DFT results

At the WC level, Mo substituting for Rh in VRh3 [Pm-3m] (1 in 24) shows a density of states N(E) averaged over approximately EF ± 0.4 eV of 0.792 states/eV per atom.
According to r2SCAN+rVV10, Y5Rh2Pd [No. 69] has a density of states N(E) averaged over approximately EF ± 0.4 eV of 0.799 states/eV per atom.
According to LAK, Ti8MoRh23 [No. 123] has a density of states N(E) averaged over approximately EF ± 0.4 eV of 0.750 states/eV per atom.
According to HSE06, Hg on the In site in AuAg2In [No. 123] (substitution level 1/8) has a density of states N(E) averaged over approximately EF ± 0.4 eV of 0.276 states/eV per atom.
At the PBEsol level, Ti on the Hf site in HfZrSn [No. 157] (substitution level 1/9) shows a density of states N(E) averaged over approximately EF ± 0.4 eV of 0.626 states/eV per atom.
According to PBEsol, Cr on the Al site in G-phase MnAl12 (substitution level 1/24) has a density of states N(E) averaged over approximately EF ± 0.4 eV of 0.421 states/eV per atom, a spin polarization near the Fermi level of 0.90 %, a net magnetic moment of the simulation cell (spin only) of 3.106 μ_B and a largest local magnetic moment (spin contribution) of 2.386 μ_B.
According to r2SCAN, Co on the Fe site in Fe2TlS2 [No. 139] (substitution level 1/10) has a density of states N(E) averaged over approximately EF ± 0.4 eV of 0.527 states/eV per atom.
At the PBEsol level, a neutral C vacancy (site 7 of 8) in HfTa3V4C8 [No. 6] (32 atoms/cell) shows a density of states N(E) averaged over approximately EF ± 0.4 eV of 0.441 states/eV per atom.
According to r2SCAN, a neutral Al-on-Sc antisite in full-Heusler ScAu2Al (32 atoms/cell) has a density of states N(E) averaged over approximately EF ± 0.4 eV of 0.392 states/eV per atom.
According to HSE06, C on the B site in yttrium hexaboride [No. 221] (substitution level 1/24) has a density of states N(E) averaged over approximately EF ± 0.4 eV of 0.109 states/eV per atom.
According to HSE06, Zn on the Cu site (4-fold site) in Ca2MgCu3As4 [No. 115] (substitution level 1/12) has a density of states N(E) averaged over approximately EF ± 0.4 eV of 0.093 states/eV per atom.
According to MGGAC, Pb on the Ru site (site 1 of 2) in Ru2Si [No. 62] (with 12.5% lead) has a density of states N(E) averaged over approximately EF ± 0.4 eV of 0.574 states/eV per atom.
At the HSE06 level, Pt on the Cu site in La2CoCuC [No. 123] (substitution level 1/6) shows a density of states N(E) averaged over approximately EF ± 0.4 eV of 0.420 states/eV per atom.
According to HSE06, Ca substituting for Y in YPd7 [Fm-3m] (1 in 4) has a density of states N(E) averaged over approximately EF ± 0.4 eV of 0.765 states/eV per atom.
According to vdW-DF2, neutral interstitial N in YPd9In2 [No. 123] (24 atoms/cell) has a density of states N(E) averaged over approximately EF ± 0.4 eV of 0.448 states/eV per atom.
According to LDA, the (11-20) surface of Sc2SeS [No. 194] (d_slab = 5.5 Å) has a density of states N(E) averaged over approximately EF ± 0.4 eV of 0.625 states/eV per atom.